Q: What does r2SCAN+rVV10 give for a C atom (in C4O4W; bonded to O and W, and to Ir of the surface) of reacted W(CO)6 (split into C4O4W (on Ir and O) and 2 × CO (on Ir)) on 0.25 ML O(fcc)/Ir(111)-(2×2) (coverage 0.98 per nm²) (remark: other products may be lower)?
A: The length of the C–O bond is 1.17 Å, the length of the C–W bond is 2.15 Å, the interatomic distance of the C-Ir bond (adsorbate to substrate) is 2.05 Å and the height relative to the topmost heavy atom of the surface before adsorption is 1.0 Å.

Q: What does r2SCAN+rVV10 give for a Cl atom (bonded to Al, and to Mg of the surface) of intact adsorbed AlMe2Cl on pristine MgO(100) (coverage 0.71 per nm²)?
A: The length of the Cl–Al bond is 2.22 Å, the interatomic distance of the Cl-Mg bond (adsorbate to substrate) is 2.57 Å and the height relative to the topmost heavy atom of the surface before adsorption is 2.6 Å.

Task: estimate the r2SCAN+rVV10//rev-vdW-DF2 result for adsorbed (CH3)3CNH2 on Mo(110) (remark: the same calculation in rev-vdW-DF2 missed its lab check on binding energies).
Answer: ΔG_ads (harmonic approximation, 200 °C, 10 Pa) -0.21 eV, ΔG_ads (harmonic approximation, 300 °C, 10 Pa) 0.05 eV and ΔG_ads (harmonic approximation, 400 °C, 10 Pa) 0.30 eV

Task: estimate the LC-ωPBE-D3(BJ)/SMD//B3LYP-D4 with no outer waters result for the aqueous conversion of [VO2(C2H4O2)(H2O)3]⁺ (distorted octahedral, singlet, ligand bound by 1 carboxyl O, protonated at carboxyl O) to [VO2(C2H4O2)(H2O)2]⁺ (trigonal bipyramidal, singlet, ligand bound by 1 carboxyl O, protonated at carboxyl O) (balanced by liquid water; ligand, in any protonation state: acetate) (remark: not checked against measurements).
Answer: standard-state Gibbs free energy change (25 °C) 2.2 kJ mol⁻¹

Q: What does r2SCAN+rVV10//rev-vdW-DF2 give for the reaction TaNF2* → TaF2* + N* on N-terminated ε-TaN(10-11) (remark: this method puts whole depositions too far uphill)?
A: The ΔE of reaction with adsorbates at infinite separation is 1.02 eV.

Task: estimate the HSE06 (partly with r2SCAN force constants) + T-matrix and Boltzmann transport result for Hf_{Si} in beta-Si3N4 (neutral, averaged over directions) (remark: the same calculation in r2SCAN missed its lab check; this method makes the pure crystal's conductivity far too high).
Answer: phonon thermal conductivity at room temperature and a defect density of 1 × 10¹⁷ cm⁻³ 202 W/(m·K), κ_L at room temperature with 1 × 10¹⁸ defects/cm³ 188 W/(m·K), phononic thermal conductivity at room temperature with 1 × 10¹⁹ defects per cubic centimetre 135 W/(m·K) and lattice thermal conductivity at room temperature for a defect concentration of 1 × 10²⁰ cm⁻³ 56.2 W/(m·K)

Q: What does PBEsol give for the band of the skeletal bend at C bonded to Mo and O (mixed with the skeletal bend at Mo bonded to five C and O; the 3rd highest in wavenumber of 4 such; one mode per cell) at the reacting site after the step Mo(CO)6 → Mo(CO)5* + CO on hydroxylated α-cristobalite SiO2(101) (single silanols, 4.9 OH/nm²) (1.6 nm² cell) (remark: not checked against measurements; the product may have lower forms; rough, from few k-points)?
A: The in-plane IR intensity per cell (x + y) is 5.4 km/mol.

Task: estimate the r2SCAN+rVV10 result for a Cl atom (in ClSi; bonded to Si) of reacted SiCl2 (split into ClSi (on Ni and Si) and Cl (on Si)) on NiSi(010) (clean surface, Pnma indexing, b = shortest axis) (coverage 0.89 per nm²) (remark: the thin slab distorts; the surface is metastable, as it has a lower form; other products may be lower).
Answer: length of the Cl–Si bond 2.07 Å and height relative to the topmost heavy atom of the surface before adsorption 3.3 Å